formula, case, method, remark, ΔEr (each adsorbed species calculated separately) [eV]
the reaction CCHCH2CCCHCHC* → CCH2CHC* + CCHCHC* on Rh(211) precovered with 5.6 O per nm², 1.07 nm² cell, r²SCAN+rVV10//rev-vdW-DF2, "not checked against measurements; the surface itself rearranges; the layer rearranges into a higher form than its reference, and a lower one may exist; the search may have missed a lower arrangement of the layer; the slab's lower magnetic state isn't used", -0.17
N2* dissociation to 2 N* on Pt(111), -, r²SCAN+rVV10//rev-vdW-DF2, not checked against measurements, 0.38